α-cristobalite SiO₂(101) with a single-silanol density of 4.9 nm⁻², band of the O-H stretch of OH bonded to Si (one mode per cell) at the reacting site after the step O-H* + SiMe3Cl → O-SiMe2Cl* + CH4, computational cell 1.6 nm² in area | r2SCAN+rVV10 (remark: such values missed their lab check in r2SCAN+rVV10; the product may have lower forms) | band position (harmonic approximation) 3780 cm⁻¹ | anharmonic wavenumber estimated from a Morse potential 3590 cm⁻¹ | harmonic frequency ω of the deuterated analog (D for H) 2753 cm⁻¹
Si(100)-(2×1), with one OH and one H on each dimer, and every OH on the same side of the row, band of the C-H stretch of CH2 bonded to C and N (the lower in wavenumber of 2 such; one mode per cell) at the reacting site after the step O-H* + Hf(NEtMe)4 → O-Hf(NEtMe)3* + HNEtMe, 1.2 nm² cell | GGA-PBEsol (remark: the product may have lower forms) | band position (harmonic approximation) 2858 cm⁻¹
β-Si₃N₄, nearest-neighbor Hf_Si–Mg_Si pair, charge 0, C1 symmetry, local vibrational mode: the highest of 4, mostly of atoms other than the defect's Mg | r²SCAN | harmonic wavenumber ν̃ 1206 cm⁻¹ | harmonic vibrational frequency with one ¹⁴N atom 1.90 Å from the defect's Mg replaced by ¹⁵N 1181 cm⁻¹
otherwise hydrogen-terminated Ge(110) surface, band of the symmetric Ge-H stretch of GeH3 bonded to Ge (one mode per cell) at the reacting site after the step GeH4(g) → GeH3* + H* (at two bonded surface atoms (bare Ge and bare Ge)), computational cell 1.4 nm² in area | GGA-PBEsol (remark: the product may have lower forms) | band position (harmonic approximation) 2047 cm⁻¹
monoclinic HfO₂ (No. 14), nearest-neighbor C_O–Sc_Hf pair, charge +3, at a 3-fold site of O, C1 symmetry, local vibrational mode: the 2nd highest of 3, an asymmetric O-C-O stretch | HSE06 at r2SCAN's lattice (remark: its lab check passed, but had no case like this) | harmonic wavenumber ν̃ 1144 cm⁻¹
4H-SiC, nearest-neighbor Cl_C–Hᵢ pair, 4H polytype, charge +1, C1 symmetry, local vibrational mode: the 2nd highest of 3, a bend or wag of H across its bond to Si | r²SCAN | harmonic wavenumber ν̃ 1401 cm⁻¹ | harmonic frequency with the defect's H replaced by D 1040 cm⁻¹
hydroxylated α-Al2O3(0001), with 15.3 bridging OH per nm², band of the O-H stretch of hydrogen-bonded OH bonded to two Al and Mo (the lower in wavenumber of 2 such; one mode per cell) at the reacting site after the step O-H* + MoOCl4 → O-MoOCl3* + HCl, 1.4 nm² cell | rev-vdW-DF2 (remark: such values missed their lab check in r2SCAN+rVV10; the product may have lower forms) | band position (harmonic approximation) 3263 cm⁻¹